## OH-terminated disordered RuO2 layer on Ru(0001) at 3.8 OH/nm², modelling native ruthenium oxide, reaction O-H* + Hf(NMe2)4 → O-Hf(NMe2)3* + HNMe2 (Hf(NMe2)4 = tetrakis(dimethylamido)hafnium), 1.57 nm² cell
r²SCAN+rVV10 results
remark: one patch of a glass that a learned potential made
Bader charge of the reacting O atom at the transition state: -0.95 e
Bader charge of the reacting H atom at the transition state: 0.39 e
Bader charge of the reacting Hf atom at the transition state: 2.59 e
Bader charge of the reacting N atom at the transition state: -1.12 e

## a-InGaZnO4 (cooling rate 270 K/ps), H atom (neighbours Ga at 1.71 Å (which has 3 O), Zn at 1.76 Å (3 O); nearest O at 2.60 and 2.73 Å) at an O vacancy holding one H (charge 0; as H on metal; the missing O was bonded to 1 In, 1 Ga and 2 Zn; nearest metals Ga at 1.8 Å, Zn at 2.1 Å, In at 2.4 Å, Zn at 2.6 Å and Ga at 2.6 Å)
LAK on r²SCAN geometries results
remark: a learned potential made the glass; this form is never the stable one in HSE06
net s spin on the atom (in its PAW sphere): 0.006 electrons

## TiF4 adsorbed on α-cristobalite SiO2(101) with 2.4 × 10¹⁴ OSiMe3 and 2.4 × 10¹⁴ OH per cm², coverage 0.61 per nm², intact
rev-vdW-DF2//r²SCAN+rVV10 results
remark: not checked against measurements; distant slab atoms move, so it may depend on the cell's size; one of several forms of this termination
adsorption energy (negative if bound): -0.57 eV

## *CH3NHCH2 → *CH3NHCH + *H over Ru(0001)
harmonic transition-state theory on optB88-vdW//rev-vdW-DF2 results
remark: the same calculation in rev-vdW-DF2 missed its lab check on barriers
log10 of the forward rate constant in s⁻¹ (200 °C): 10.0
log10 of the forward rate constant in s⁻¹ (300 °C): 10.6
log10 of the forward rate constant in s⁻¹ (400 °C): 11.0
log10 of the backward rate constant in s⁻¹ (300 °C, per site at unit coverages): 8.0

## gaseous AuMe3(PMe3), name: trimethyl(trimethylphosphine)gold
ωB97M-V//ωB97X-D3(BJ) results
remark: not checked against measurements
vertical ionization energy: 8.05 eV
adiabatic ionization energy: 7.52 eV

## silicon, S–N defect pair (S_{Si}–N_{i}), net spin 0 μB at charge +1 and 1 μB at charge 0
HISS results
remark: depends on the cell's size; such values missed their lab check
emission width at 0 K (hole capture at charge 0): 0.07 eV

## bcc W(001) / 4 atomic planes of rock-salt TiN(001) / bcc W(001) junction, listed from the bottom up, strained by up to 2.9%, close-packed rows parallel
r²SCAN results
remark: an idealized interface
interlayer spacing (between the TiN and the upper W): 1.98 Å
shortest N-W distance (between the TiN and the upper W): 2.04 Å
shortest Ti-W distance (between the TiN and the upper W): 2.91 Å

## a-InGaZnO (In:Ga:Zn = 1:3:6), H atom (neighbours Zn at 1.68 Å (which has 3 O), Ga at 1.90 Å (4 O), Zn at 2.22 Å (4 O); nearest O at 2.42 and 2.46 Å) at an O vacancy holding one H (charge -1; as H on metal; the missing O was bonded to 2 Ga and 2 Zn; nearest metals Ga at 1.3 Å, Zn at 1.8 Å, Zn at 2.0 Å, Zn at 3.1 Å and Ga at 3.6 Å)
r²SCAN results
remark: such values missed their lab check, which had only other elements; a learned potential made the glass; metals trap two of the electrons, and in HSE06 such forms are almost never as stable as charge +1; includes a lasting rearrangement of the glass
quadrupole coupling C_Q of ²H: 0.041 MHz
field-gradient asymmetry η: 0.31